Crystal; System; Theory; Remark; Result
bare Ni(111); ordered monolayer of the phosphonic acid C18H39O3P (R-PO(OH)2 → RPO3H* + ½ H2, R = octadecyl), 3.21 molecules per nm², 1 per cell; rev-vdW-DF2; -; "number of gauche defects in the tails 0 per cell; average number of bonds anchoring the adsorbate to the surface 2 per molecule; mean molecule–substrate oxygen–nickel bond distance 1.96 Å"
bare (0001)-oriented cobalt surface; ordered monolayer of the phosphonic acid C6H6F9O3P (R-PO(OH)2 → RPO3H* + ½ H2, R = 1H,1H,2H,2H-perfluorohexyl), grafting density 3.17 molecules/nm², 1 per simulation cell; rev-vdW-DF2; -; "number of gauche defects in the tails 0 per cell; average number of bonds anchoring the adsorbate to the surface 2 per molecule; mean molecule–substrate oxygen–cobalt bond distance 2.00 Å"
bare RuO2(110); ordered monolayer of the phosphonic acid C12H27O3P (R-PO(OH)2 → RPO3H* + H*, R = dodecyl, H* on a surface anion), 3.4 molecules per nm², 2 per cell; rev-vdW-DF2; "r2SCAN+rVV10's magnetism here may be an artefact; a proton has passed between the heads, so the equation gives their average form; without spin, though the layer may be magnetic"; "number of gauche defects in the tails 0 per cell; average number of bonds anchoring the adsorbate to the surface 1.5 per molecule; mean molecule–substrate oxygen–ruthenium bond distance 2.05 Å"
bare CoSi2(111), ending in a Si-Co-Si trilayer; ordered monolayer of the carboxylic acid C5H10O2 (R-COOH → RCOO* + ½ H2, R = butyl), 3.28 molecules per nm², 2 per cell; rev-vdW-DF2; -; "number of gauche defects in the tails 0 per cell; average number of bonds anchoring the adsorbate to the surface 2 per molecule; mean molecule–substrate oxygen–silicon bond distance 1.83 Å; O–Co adsorption bond length (O of the molecule, Co of the surface) 1.99 Å"
clean rutile SnO2(110); ordered monolayer of the carboxylic acid C7H5F9O2 (R-COOH → RCOO* + H*, R = 1H,1H,2H,2H-perfluorohexyl, H* on a surface anion), grafting density 1.86 molecules/nm², 2 per simulation cell; rev-vdW-DF2; sensitive to the slab's thickness; "number of gauche defects in the tails 0 per cell; average number of bonds anchoring the adsorbate to the surface 2 per molecule; mean molecule–substrate oxygen–tin bond distance 2.17 Å"
unfunctionalized MgO(100); ordered monolayer of the alcohol C12H26O (R-OH → RO* + H*, R = dodecyl, H* on a surface anion), grafting density 3.79 molecules/nm², 1 per simulation cell; rev-vdW-DF2; protons moved, so the layer isn't quite the equation's product; "number of gauche defects in the tails 0 per cell; average number of bonds anchoring the adsorbate to the surface 1 per molecule; O–Mg adsorption bond length (O of the molecule, Mg of the surface) 2.19 Å"
bare (111)-oriented aluminum surface; ordered monolayer of the phosphonic acid C18H39O3P (R-PO(OH)2 → RPO3H* + ½ H2, R = octadecyl), grafting density 4.84 molecules/nm², 1 per simulation cell; rev-vdW-DF2; -; "number of gauche defects in the tails 0 per cell; average number of bonds anchoring the adsorbate to the surface 2 per molecule; mean molecule–substrate oxygen–aluminum bond distance 1.96 Å"
clean rutile TiO2(110); ordered monolayer of the phosphonic acid C11H23O3P (R-PO(OH)2 → RPO3H* + H*, R = undec-10-enyl, H* on a surface anion), grafting density 2.61 molecules/nm², 1 per simulation cell; rev-vdW-DF2; sensitive to the slab's thickness; "number of gauche defects in the tails 0 per cell; average number of bonds anchoring the adsorbate to the surface 2 per molecule; mean molecule–substrate oxygen–titanium bond distance 2.04 Å"